Computed values

EuBi$_2$ (Cmcm) was studied in r2SCAN+rVV10, where its mean Bader charge (Eu) equals 1.25 e and its mean Bader charge (Bi) equals -0.63 e. Within r2SCAN+rVV10, GdI$_2$Cl (C2/m) is found to have a mean Bader charge (Gd) of 1.96 e, a mean Bader charge (I) of -0.62 e and a mean Bader charge (Cl) of -0.71 e. Within r2SCAN, CeBiPuO$_2$ (I4mm) is found to have a mean Bader charge (Ce) of 1.96 e, a mean Bader charge (Bi) of -1.19 e, a mean Bader charge (Pu) of 1.88 e and a mean Bader charge (O) of -1.32 e. Cu$_2$Mn$_3$Ti(PO$_4$)$_6$ (P1) was studied in r2SCAN+U, where its mean Bader charge (Cu) equals 1.38 e, its mean Bader charge (Mn) equals 2.03 e, its mean Bader charge (Ti) equals 2.49 e, its mean Bader charge (P) equals 3.90 e and its mean Bader charge (O) equals -1.45 e. NbPt$_9$In$_2$ (P4/mmm) was studied in r2SCAN, where its mean Bader charge (Nb) equals 1.77 e, its mean Bader charge (Pt) equals -0.44 e and its mean Bader charge (In) equals 1.12 e. Within r2SCAN, La$_2$Rh$_5$SnB$_2$ (P4/mbm) is found to have a mean Bader charge (La) of 1.44 e, a mean Bader charge (Rh) of -0.54 e, a mean Bader charge (Sn) of 0.20 e and a mean Bader charge (B) of -0.20 e. Within r2SCAN, Ba$_2$AuZn$_3$Ge$_4$ (P$\bar{4}$m2) is found to have a mean Bader charge (Ba) of 1.25 e, a mean Bader charge (Au) of -0.76 e, a mean Bader charge (Zn) of 0.09 e and a mean Bader charge (Ge) of -0.50 e. Hf$_4$NiAs (I422) was studied in r2SCAN, where its mean Bader charge (Hf) equals 0.79 e, its mean Bader charge (Ni) equals -1.42 e and its mean Bader charge (As) equals -1.73 e. Within r2SCAN, Mn$_2$Fe$_5$AlB$_2$ (P4/mbm) is found to have a mean Bader charge (Mn) of 0.72 e, a mean Bader charge (Fe) of -0.40 e, a mean Bader charge (Al) of 1.82 e and a mean Bader charge (B) of -0.63 e. Within r2SCAN, CsMg$_3$ZnP$_3$ (Pmm2) is found to have a mean Bader charge (Cs) of 0.79 e, a mean Bader charge (Mg) of 1.61 e, a mean Bader charge (Zn) of 0.50 e and a mean Bader charge (P) of -2.04 e. Nb$_3$Mn$_2$Fe (P4/mmm) was studied in r2SCAN, where its mean Bader charge (Nb) equals 0.73 e, its mean Bader charge (Mn) equals -0.72 e and its mean Bader charge (Fe) equals -0.76 e. Within r2SCAN, Ti$_4$RuIr$_3$ (Fmmm) is found to have a mean Bader charge (Ti) of 1.52 e, a mean Bader charge (Ru) of -1.11 e and a mean Bader charge (Ir) of -1.66 e.